First-principles data

PBE0-D3(BJ)/SMD//B3LYP-D4 with 12 explicit outer waters run on the aqueous equilibrium [Ce(OH)(H2O)7]³⁺ ⇌ [CeO(H2O)6]²⁺ + H2O + H⁺ (remark: the same calculation in ωB97M-V/SMD missed its lab check; the method's mean absolute error on like measurements is 2.2 log units) finished: ionisation constant pKa at 25 °C = -2.5
transition-state theory on optB88-vdW//r2SCAN+rVV10 run on dried amorphous SiO2 with 1.4 × 10¹⁴ free OH/cm² and strained, exposed surface Si, (dimethylamino)trimethylsilane adsorbed, surface cell area 1.45 nm² (remark: not checked against measurements; one patch of a glass that a learned potential made; the slab has a lower form) finished: Arrhenius activation energy for molecular desorption (250 °C) = 1.79 eV, log10 of the rate coefficient for molecular desorption in s⁻¹ at 150 °C = -1.4, log10 of the rate coefficient for molecular desorption in s⁻¹ at 250 °C = 2.7, log10 of the rate coefficient for molecular desorption in s⁻¹ at 350 °C = 5.4, log10 of the rate coefficient for molecular desorption in s⁻¹ at 450 °C = 7.4
B3LYP-D4/C-PCM run on second transition state in the aqueous cleavage of the Si-Si bond of Si(SiH3)(OH)F-SiH3 (a cluster model of silicon) by OH⁻, 3 further explicit waters, etchant at 1 mol/L, associative path; at this point: Si-Si breaks finished: r(Si–Si_leaving) = 3.214 Å, imaginary-mode frequency νi (magnitude) = 58 1/cm
rev-vdW-DF2//r2SCAN+rVV10 run on Si(110) with a single hydrogen atom chemisorbed on each first-layer silicon atom, etch step (*Si)(*SiH)SiF2 + HF(g) → (*SiH)SiF3 + *SiH (HF breaking the Si-Si back bond; once the site has reacted with 1 HF), cell area 1.25 nm² (remark: r2SCAN+rVV10 missed its lab check on barriers; a higher saddle may lie on the way) finished: forward barrier from the adsorbed state = 1.23 eV, ΔETS vs. isolated reactants = 0.97 eV, activation energy of the reverse reaction = 2.78 eV
HSE06 run on In3AlAs4 (P-43m), Ti-on-In substitution, alloy with an ordered atomic arrangement (remark: unreliable, as a larger cell changes the relaxation energy greatly; this method missed its lab check on levels) finished: E_rel (e⁻ capture at q = +1) = 0.15 eV, average phonon energy for electron capture in charge state +1 = 29 meV
PBE0-D3(BJ)//ωB97X-D3(BJ) run on the gas-phase dissociation B(SH) → B + SH (remark: not checked against measurements) finished: bond strength (BDE, 0 K) = 4.11 eV
r²SCAN run on am-In2O3, O atom (bonded to 3 In; 3.34 Å from the defect) at an O vacancy (charge +2; the missing O was bonded to 3 In; nearest metals In at 2.1 Å, In at 2.5 Å, In at 3.3 Å, In at 3.4 Å and In at 3.5 Å) (remark: not checked against measurements; a learned potential made the glass; includes a lasting rearrangement of the glass; without the cell's charged background, about 0.2 eV higher per unit of positive charge; with the core hole its sign may differ) finished: O 1s XPS binding energy shift (initial-state approximation) referenced to the mean of all O sites in the defect-free film = 0.01 eV, initial-state O 1s core-level shift (CLS) from the same atom's binding energy in the pristine structure = 0.56 eV
HSE06 on r2SCAN geometries run on amorphous InGaZnO_x (In/Ga/Zn molar ratio 1/3/6), Ga atom (bonded to 4 O at 1.79 to 1.91 Å), sample 4, generated by quenching, no defect introduced (remark: such values missed their lab check; a learned potential made the glass) finished: ⁷¹Ga quadrupole coupling constant (C_Q) = -19.0 MHz
HSE06 on r2SCAN geometries run on amorphous InGaZnO_x (In/Ga/Zn molar ratio 3/1/1), O atom (neighbours In at 2.15 Å (which has 5 O), In at 2.17 Å (4 O), In at 2.24 Å (5 O), In at 2.43 Å (7 O); 2.84 Å from the defect) at an O vacancy holding two H (charge 0; as two H on metals; the missing O was bonded to 3 In; nearest metals In at 2.0 Å, In at 2.2 Å, In at 2.5 Å, Zn at 2.6 Å and In at 3.6 Å) (remark: such values missed their lab check; a learned potential made the glass; the sign means little, as η is near 1) finished: ¹⁷O quadrupolar coupling constant C_Q = 3.40 MHz, η (EFG) = 0.87
DD-r2SCAN run on Ge-I, substitutional Au dopant, net spin moment: 1 μB for charge 0, 0 μB for charge -1 (remark: the spin is unsure; such values missed their lab check) finished: emission linewidth at 0 K for electron capture by the 0 charge state = 0.06 eV, luminescence band width at 0 K for capture of a hole by the defect with charge -1 = 0.04 eV
rev-vdW-DF2 run on adsorbed CH2CHCH2 on Ir(111) (remark: this method missed its lab check) finished: reaction energy of formation from gaseous CH4 and gaseous H2 = 1.60 eV
transition-state theory on r2SCAN-D4//PBE0-D3(BJ) run on gas-phase reaction La(iPrCp)3 + H2O → La(iPrCp)2(OH) + iPrCpH (remark: not checked against measurements; the saddle lies below the separated products; the barrier from the reactants' complex may be much higher) finished: log10 of the rate per molecule in s⁻¹ at a co-reactant partial pressure of 100 Pa and 200 °C = 0.9, log10 of the rate per molecule in s⁻¹ at a co-reactant partial pressure of 100 Pa and 300 °C = 1.2, log10 of the rate per molecule in s⁻¹ at a co-reactant partial pressure of 100 Pa and 400 °C = 1.4